DFT results

Q: What does r²SCAN give for a (001) slab of monoclinic ordered NiGe₀.₇₅Si₀.₂₅ (P2₁/m, No. 11) (Ge termination above Ni, Ni and Si)?
A: The Ge surface-atom displacement along the outward normal, referenced to the slab center is -0.08 angstrom.

Task: estimate the r²SCAN result for a (110) slab of cubic Mn-Co-Al compound Mn₂CoAl (F4̄3m, No. 216) (Mn₂CoAl termination above Mn₂CoAl).
Answer: Mn surface-atom displacement along the outward normal, referenced to the slab center 0.06 angstrom, Co surface-atom displacement along the outward normal, referenced to the slab center -0.04 angstrom and Al surface-atom displacement along the outward normal, referenced to the slab center 0.09 angstrom

Task: estimate the r²SCAN+U result for a (311̄) slab of monoclinic strontium vanadium oxide (Sr₂V₃O₈) (C2/m, No. 12) (O termination above O and V).
Answer: O surface-atom displacement along the outward normal, referenced to the slab center 0.06 angstrom

Task: estimate the r²SCAN result for a (101̄0) slab of trigonal terbium aluminum silicide (TbAl₂Si₂) (P3̄m1, No. 164) (half a plane of Tb termination above AlSi).
Answer: Tb surface-atom displacement along the outward normal, referenced to the slab center -0.28 angstrom

Task: estimate the r²SCAN+rVV10 result for a (101̄1) slab of rhombohedral bismuth indium sulfide (BiInS₂) (R3̄m, No. 166) (half a plane of Bi termination above S).
Answer: Bi surface-atom displacement along the outward normal, referenced to the slab center -0.92 angstrom

Q: What does r²SCAN give for the (0001) surface of NiAs-type CuSn (P63/mmc) (ending in half a plane of Cu over Sn)?
A: The Cu surface-atom displacement along the outward normal, referenced to the slab center is -0.22 angstrom.

Task: estimate the r²SCAN+rVV10 result for a (010) slab of monoclinic sodium yttrium bromide (Na₃YBr₆) (P2₁/c, No. 14) (half a plane of Br termination above half a plane of Br, Na, Br, NaY, Br, Na, 2 Br, 2 Br and Na).
Answer: Br surface-atom displacement along the outward normal, referenced to the slab center -0.16 angstrom

Q: What does r²SCAN give for a (100) slab of cubic Lu-Ni-Au compound LuNi₄Au (F4̄3m, No. 216) (half a plane of Au termination above 2 Ni)?
A: The Au surface-atom displacement along the outward normal, referenced to the slab center is -0.22 angstrom.